First-principles data

| crystal | symmetry | functional | conduction-band effective mass [mₑ] |
|---|---|---|---|
| rhombohedral Cs$_{5}$LiSbAs | R3m | DFT (r2SCAN) | 0.21 |